Cu3CdAs4 [I-42m], (213) surface by r2SCAN+rVV10 (remark: perhaps lowered by a distortion) → surface energy 0.12 J/m²
(001)-oriented ScV2Pd4Sb4 surface [#121] by DFT-r2SCAN → surface energy 1.14 J/m²
(111)-oriented BaSrRuNbO6 surface [#216] by DFT-r2SCAN → surface energy 1.53 J/m²
(210)-oriented CsCl-type TiRe surface by DFT-r2SCAN → surface energy 3.04 J/m²
(210)-oriented OsSe2 surface [#205] by r2SCAN+rVV10 → surface energy 1.80 J/m²
(01-15)-oriented Pt2Al3Si surface [#160] by DFT-r2SCAN → surface energy 1.45 J/m²
Zr4PtGa3 [Imm2], (112) surface by DFT-r2SCAN → surface energy 1.64 J/m²
(116)-oriented Nb2Mn surface [#139], spin polarisation off by DFT-r2SCAN → surface energy 2.83 J/m²
(11-1)-oriented Ba2Sr2MnFeTaWO12 surface [#9] by DFT-r2SCAN → surface energy 0.98 J/m²
Pr3Lu3CrSbTe [Pnnm], (100) surface by DFT-r2SCAN → surface energy 0.75 J/m²
(100)-oriented AlSbO4 surface [#113] by r2SCAN+rVV10 → surface energy 1.74 J/m²
(001)-oriented LiMnP surface [#129] by DFT-r2SCAN (remark: may be polar) → surface energy 1.42 J/m²